K2ZnZrSe3S [Cm]; r2SCAN+rVV10; shear modulus G 23 GPa; E-modulus 59 GPa
ZnB₂O₄ (zinc metaborate) [I4̄, no. 82]; r2SCAN+U; shear modulus G 111 GPa; E-modulus 282 GPa
ScHfN$_2$ [R-3m]; r²SCAN; shear modulus G 186 GPa; E-modulus 444 GPa
Ti7Ta5Pd16 [P4/mmm]; r²SCAN; shear modulus G 36 GPa; E-modulus 101 GPa
NaCu$_3$O$_4$ [Pm-3n]; r2SCAN+U; shear modulus G 46 GPa; E-modulus 127 GPa
MoSb2O8 [P-1]; r²SCAN; shear modulus G 81 GPa; E-modulus 195 GPa
ZrGe2 [I41/amd]; r²SCAN; shear modulus G 79 GPa; E-modulus 193 GPa
Ca$_2$Ir$_2$Sn [C2/c]; GGA-PBEsol; shear modulus G 38 GPa; E-modulus 99 GPa
CuAu$_6$In$_2$ [P-62m]; GGA-PBEsol; shear modulus G 19 GPa; E-modulus 55 GPa
Cs$_8$Hf$_2$Zr$_2$Ti$_{11}$GeO$_{35}$Te [P1]; r²SCAN; shear modulus G 28 GPa; E-modulus 70 GPa
Ti$_3$Te$_2$O$_{12}$ [P321]; r²SCAN; shear modulus G 42 GPa; E-modulus 105 GPa
Cd$_3$SnSF$_6$ [R3m]; r²SCAN; shear modulus G 28 GPa; E-modulus 77 GPa
RbCa$_2$Cl$_5$ [C2/m]; r2SCAN+rVV10; shear modulus G 6 GPa; E-modulus 15 GPa
Ba$_{18}$NiHf$_8$O$_{36}$ [I4/mmm]; r²SCAN; shear modulus G 61 GPa; E-modulus 156 GPa
ordered Zn$_2$In$_{1.5}$Ga$_{1.5}$As$_3$Te$_2$ [Pc]; r2SCAN+rVV10; shear modulus G 31 GPa; E-modulus 80 GPa
Rb4LiSc2CuP4 [P-42m]; r2SCAN+rVV10; shear modulus G 19 GPa; E-modulus 48 GPa
RbBaTaNb$_4$O$_9$ [P4mm]; r²SCAN; shear modulus G 119 GPa; E-modulus 297 GPa
Sr$_2$La$_2$O$_5$ [R-3m]; r2SCAN+rVV10; shear modulus G 36 GPa; E-modulus 96 GPa
Cr$_2$NbO$_3$ [P4/mmm]; r²SCAN; shear modulus G 115 GPa; E-modulus 293 GPa
HfTa7O20 [P1]; r²SCAN; shear modulus G 67 GPa; E-modulus 172 GPa
TaVC$_2$ [I4$_1$/amd]; r²SCAN; shear modulus G 208 GPa; E-modulus 505 GPa
YHfGe2 [Pmn21]; r²SCAN; shear modulus G 48 GPa; E-modulus 124 GPa
NaMgP [P4/nmm]; r²SCAN; shear modulus G 25 GPa; E-modulus 62 GPa
NaLiPtCuSn$_2$ [P2$_1$/c]; r²SCAN; shear modulus G 18 GPa; E-modulus 49 GPa